{"formula": "polar orthorhombic zirconia", "xc": "r2SCAN meta-GGA", "DOS effective mass md* of the conduction band [m₀]": 9.2, "CB effective density of states at 300 K [per cm³]": 7e+20, "ΔE to next CB [eV]": 0.00, "effective mass (holes) [m₀]": 2.2, "hole density-of-states effective mass [m₀]": 2.7, "valence-band effective DOS at 300 K [per cm³]": 1.1e+20}
{"formula": "Ga7Fe5La", "sg": "No. 44", "xc": "r2SCAN meta-GGA", "saturation magnetisation μ_0M_s [T]": 0.72, "spin polarization at the Fermi level [%]": -41}
{"formula": "Ta2PdAl3", "sg": "P63/mmc", "xc": "r2SCAN meta-GGA", "imaginary part of the interband dielectric function at 0.5 eV": 56, "imaginary part of the interband dielectric function at 0.75 eV": 46, "imaginary part of the interband dielectric function at 1 eV": 40, "imaginary part of the interband dielectric function at 1.25 eV": 35, "imaginary part of the interband dielectric function at 1.5 eV": 26, "imaginary part of the interband dielectric function at 2 eV": 20}
{"formula": "Al2Ga2ScSr", "sg": "No. 164", "xc": "r2SCAN meta-GGA", "mean imaginary part of the interband dielectric function from 800 to 2500 nm": 30}
{"formula": "MnLiGeO4", "sg": "No. 74", "xc": "r²SCAN+U", "electron effective mass m* [m₀]": 2.30}
{"formula": "ordered Ta1.5Nb0.5Mn", "sg": "No. 123", "xc": "r2SCAN meta-GGA", "bulk modulus B [GPa]": 225}
{"formula": "Ga3RuCa3", "sg": "No. 12", "xc": "r2SCAN meta-GGA", "imaginary part of the interband dielectric function at 0.5 eV": 57, "imaginary part of the interband dielectric function at 0.75 eV": 35, "imaginary part of the interband dielectric function at 1 eV": 25, "imaginary part of the interband dielectric function at 1.25 eV": 21, "imaginary part of the interband dielectric function at 1.5 eV": 18, "imaginary part of the interband dielectric function at 2 eV": 15}
{"formula": "maslovite (PtBiTe)", "xc": "r²SCAN+rVV10", "shear elastic modulus [GPa]": 38.7, "E [GPa]": 103, "ν": 0.33, "crystallographic density Dx [g/cc]": 11.8, "hydrostatic bulk modulus [GPa]": 100, "universal elastic anisotropy (AU)": 0.11, "measured": "PtBiTe (maslovite, Pa-3): density 11.81 g/cm³"}
{"formula": "Au3Cu4Pt", "sg": "No. 139", "xc": "r2SCAN meta-GGA", "resistivity × MFP, worst axis [×10⁻¹⁶ Ω m²]": 10.9}
{"formula": "Bi2CuBa", "sg": "No. 129", "xc": "r²SCAN+rVV10", "atomic volume [Å^3/atom]": 30.3}
{"formula": "KPu(PO4)2", "sg": "C2/m", "xc": "r2SCAN meta-GGA", "magnitude of the spin contribution to the plutonium magnetic moment in the presence of SOC [μ_B]": 2.62, "total spin magnetization with SOC [μB per formula unit]": 2.85}
{"formula": "Pd8GeAs2", "sg": "C2/m", "xc": "r2SCAN meta-GGA", "C11 [GPa]": 191, "C12 [GPa]": 129, "C13 [GPa]": 124, "C22 [GPa]": 220, "C23 [GPa]": 156, "C33 [GPa]": 207}
{"formula": "IrNa2Rb3O6", "sg": "No. 12", "xc": "r2SCAN meta-GGA", "saturation magnetisation μ_0M_s [T]": 0.12, "spin polarization at the Fermi level [%]": 100}
{"formula": "Cs2TeI2Cl4", "sg": "No. 139", "xc": "r²SCAN+rVV10", "DOS effective mass md* of the conduction band [m₀]": 1.2, "CB effective density of states at 300 K [per cm³]": 3.4e+19, "ΔE to next CB [eV]": 1.10, "effective mass (holes) [m₀]": 1.9, "hole density-of-states effective mass [m₀]": 2.5, "valence-band effective DOS at 300 K [per cm³]": 9.8e+19}
{"formula": "MgZr4In5", "sg": "P4/mmm", "xc": "r2SCAN meta-GGA", "atomic volume [Å^3/atom]": 22.0}
{"formula": "CuPtNi4", "sg": "No. 65", "xc": "r2SCAN meta-GGA", "formation energy [eV per atom]": -0.03}